* NaLaZr2O6 (space group R3), -1.5% uniaxial strain along [1-100]: HSE06 hybrid DFT calculated lowest direct band-gap energy E_dir 5.658 eV, total energy per atom referenced to zero strain 2.094 meV per atom, stress along the uniaxial loading direction (positive for tension) -3.160 GPa
* InGaAl₃P₅ (space group R3m, rhombohedral), +3.6% biaxial strain in the (0001) plane: DFT (PBEsol) calculated lowest direct band-gap energy E_dir 0.960 eV
* La₃Cu₃Sb₄ (space group I-43d, cubic), -0.75% biaxial strain in the (110) plane: HSE06 hybrid DFT calculated lowest direct band-gap energy E_dir 0.559 eV, 50th-percentile optical transition energy 2.632 eV
* HgMg₂Zn₂SeTe₄ (space group Cm, monoclinic): HSE06 hybrid DFT calculated lowest direct band-gap energy E_dir 1.148 eV
* Cs₂TlPO₄ (space group Imm2, orthorhombic): HSE06 hybrid DFT calculated lowest direct band-gap energy E_dir 4.909 eV, 50th-percentile optical transition energy 11.91 eV
* LiAs₃O₈ (space group C2/m, monoclinic), +3% biaxial strain in the (001) plane, other dimensions held: GW (G₀W₀@HSE06) calculated lowest direct band-gap energy E_dir 4.119 eV
* YInCu₂Te₄ (space group P2/m, monoclinic): HSE06 hybrid DFT calculated lowest direct band-gap energy E_dir 0.585 eV, 50th-percentile optical transition energy 3.635 eV
* SbF₃ (antimony trifluoride) (space group Fm-3m, cubic): optB88-vdW calculated lowest direct band-gap energy E_dir 3.635 eV